Compound	Symmetry	Case	Theory	Remark	Result
Sc/F co-substituted polar orthorhombic ZrO2, Sc at 12.5% of the cation sublattice and F at 6.25% of the anion sublattice	-	stress-free, one quasi-random Zr28Sc4O60F4 cell	DFT-r2SCAN	not checked against measurements	mean high-frequency relative permittivity 4.84
CH2CHC adsorbed on the Si-terminated TiSi(210) surface (b < c < a)	-	-	optB88-vdW//rev-vdW-DF2	the same calculation in rev-vdW-DF2 missed its lab check	formation energy with CH4(g) and H2(g) as reference states 2.96 eV
an adlayer of atomic F on Al/Ir-terminated IrAl(110)	-	1.02 nm² cell	r2SCAN+rVV10//rev-vdW-DF2	not checked against measurements; the surface itself rearranges	E_f per adsorbate at 3.9 nm⁻² (average, referenced to F2(g)) -3.63 eV; E_f per adsorbate at 5.9 nm⁻² (average, referenced to F2(g)) -3.64 eV; E_f per adsorbate at 7.8 nm⁻² (average, referenced to F2(g)) -3.63 eV; E_f per adsorbate at 9.8 nm⁻² (average, referenced to F2(g)) -3.62 eV
the gas-phase dissociative electron attachment e⁻ + SnH3(NMe2) → SnH2(NMe2)⁻ + H	-	-	ωB97M-V//ωB97X-D3(BJ)	not checked against measurements	0 K thermochemical threshold energy 1.11 eV
indium zinc oxide (amorphous, 1 In per 5 Zn)	-	O atom (bonded to 1 In and 3 Zn; 3.32 Å from the defect) at an O vacancy (charge 0; the missing O was bonded to 4 Zn; nearest metals Zn at 1.5 Å, Zn at 1.8 Å, Zn at 2.0 Å, Zn at 2.4 Å and Zn at 3.2 Å)	HSE06 on r2SCAN geometries	such values missed their lab check; a learned potential made the glass	¹⁷O quadrupole coupling constant (C_Q) -2.26 MHz
amorphous Ga-Zn oxide (Ga:Zn = 1:5)	-	O atom (neighbours Zn at 1.81 Å (which has 3 O), Zn at 1.98 Å (4 O), Zn at 2.01 Å (4 O); 3.54 Å from the defect) at interstitial H (charge -1; as H on metal; nearest metals Zn at 1.6 Å, Zn at 1.8 Å, Zn at 2.6 Å, Ga at 2.9 Å and Zn at 3.2 Å)	HSE06 ΔSCF on r2SCAN geometries	not checked against measurements; a learned potential made the glass; usually not the lowest form at this charge; without the cell's charged background, about 0.2 eV higher per unit of positive charge	O 1s BE shift vs. mean O BE of the defect-free film -0.36 eV
clean (0001) surface of ruthenium	-	surface Ru atom (bonded to 9 Ru, and to Cl of the adsorbate; level with the adsorbate-free surface's top heavy atom; one of 5 alike) beside the adsorbed product of the step TaCl5 → TaCl4* + Cl*, coverage 0.99 per nm²	PBEsol ΔSCF on r2SCAN+rVV10 geometries	its lab check passed, but had no case like this; the product may have lower forms	EB(Ru 3d5/2) (EF = 0, calibrated to one experimental line) 279.77 eV; binding energy offset of the ruthenium 3d5/2 photoemission peak from the substrate's own peak -0.22 eV
single Bi atom on freestanding 1T-PtSe2 monolayer with two Se vacancies at nearest sites on opposite faces	-	-	rev-vdW-DF2 on r2SCAN+rVV10 geometries	not checked against measurements; leaving the opening costs more	out-of-plane migration barrier through the layer from the landing site 1.74 eV
In-Ga-Zn oxide (amorphous, 3:1:2 metal atomic ratio)	-	O atom (of a hydroxyl; neighbours In at 2.20 Å (which has 6 O), In at 2.23 Å (6 O), In at 2.27 Å (5 O); H at 0.999 Å; 1.0 Å from the defect) at interstitial H (charge +1; as a hydroxyl; nearest metals In at 2.6 Å, In at 2.6 Å, In at 2.7 Å, Ga at 2.8 Å and Ga at 2.9 Å)	r2SCAN with half a core hole	such values missed their lab check; a learned potential made the glass	defect-induced shift of the same atom's O K-edge onset 2.47 eV; shift of the intensity-weighted mean energy of the O K-edge absorption vs. the same atom with the defect absent 1.55 eV
ZnS	F-43m, cubic	glide on (111) with slip vector 1/6[11-2], in the glide set, with 2×10²⁰ free electrons per cm³	PBEsol on r2SCAN geometries	not checked against measurements	unstable stacking energy, atoms relaxed only perpendicular to the fault plane 803 mJ/m²; generalized stacking fault energy (GSFE) at the end of the slip path, relaxed only normal to the fault plane 14.6 mJ/m²
(10-14) NiCl2	-	reaction Ni* + 2 Cl* + 2 CO(g) → Ni vacancy + NiCl2(CO)2(g) at a top Ni atom (originally bonded to 5 Cl), 1.44 nm² cell	ωB97M-V//r2SCAN+rVV10	not checked against measurements	total reaction energy per atom removed 2.35 eV
t-ZrO2 (100) slab in vacuum (P42/nmc, 3 cation layers)	-	indexed on a 3.6 × 3.6 × 5.2 Å cell, bare	PBEsol on r2SCAN+rVV10 geometries	not checked against measurements; the film left that phase as it relaxed, and what it became depends on the search	surface excess energy per unit area relative to the parent crystal, averaged over both sides 1.296 J/m^2; E_rel (reference: bulk monoclinic P21/c) 1087.3 meV per cation; absolute vacuum-level difference between the two surfaces 0.08 eV
otherwise H-covered Si(001)-2×1, with one Sb atom just under the site	-	reaction SiHCl3(g) → SiHCl2* + Cl* (dissociative adsorption) at the two atoms of one dimer (bare Si and bare Si), 2.36 nm² cell	rev-vdW-DF2//r2SCAN+rVV10	not checked against measurements	E_ads before reaction (negative = bound) -0.39 eV; reaction energy relative to the separated reactants -1.48 eV
In-Ga-Zn oxide (amorphous, 1:2:1 metal atomic ratio)	-	O atom (bonded to 1 In, 1 Ga and 1 Zn; 2.66 Å from the defect) at an O vacancy holding one H (charge +1; as H on metal; the missing O was bonded to 3 In and 1 Ga; nearest metals In at 1.9 Å, In at 2.5 Å, In at 2.6 Å, Ga at 2.7 Å and Zn at 3.0 Å)	DFT-r2SCAN	such values missed their lab check; a learned potential made the glass; includes a lasting rearrangement of the glass	¹⁷O quadrupole coupling constant (C_Q) 5.69 MHz; electric field gradient asymmetry parameter 0.25
GaP	-	S_P, charge +1, no free-carrier scattering, 1e20 defects/cm³	r2SCAN + T-matrix and Boltzmann transport	this method missed its lab check on dopants that give free carriers; the defect's scattering is probably a little low	reduction in lattice thermal conductivity at room temperature 22 %; additional thermal resistivity at room temperature 2.7 m K/kW
α-AlF3(01-12) with one extra AlF3 formula unit	-	reaction Al* + 3 F* + Ga(NMe2)3(g) → AlF2(NMe2)(g) + GaF(NMe2)2(g) at the added Al atom (originally bonded to 5 F), 1.92 nm² cell	r2SCAN+rVV10	this method missed its lab check on which materials etch	total reaction energy per atom removed 3.67 eV